DFT results

Crystal & Symmetry & Theory & Energy of formation [eV per atom] \\
\hline
HfTa3Nb4 & Im-3m & DFT-r2SCAN & 0.05 \\